crystal & space group & system & functional & ⁷⁵As nuclear quadrupole coupling constant [MHz] & site spin magnetisation (Voronoi-cell integration) [electrons] \\
\hline
zinc-blende GaAs & F-43m & interstitial W, charge +3, spin 3/2, about Td symmetry, nucleus: As with 4 Ga at 2.45 to 2.47 Å, 6.33 Å from the atom with the most spin, mean of 24 alike & DD-PBE0 on HSE06 geometries & 12.4 & 0.003 \\